Computed values

According to DFT-PBEsol, GdCuO$_2$ in P6$_3$/mmc ((0001) biaxial strain, ε = -3%) has a perpendicular strain ε$_⊥$ along the (0001) normal of 2.162 %. At the PET-OMAD-S (machine-learned potential) level, dihafnium silicide (Hf$_2$Si) in I4/mcm ((001) biaxial strain, ε = -1.2%) (remark: without LO-TO splitting) shows a top zone-centre optical mode of 341 cm-1. At the optB88-vdW+U level, Fr2MnI2Cl4 in I4/mmm (-0.5% biaxial strain in the (001) plane) shows a magnetic moment of 0.34 μB/atom. According to DFT-r2SCAN, lithium zinc phosphide (LiZnP) in P4/nmm has a direction-averaged hole mass m$_h$ (harmonic mean) of 0.349 m_0.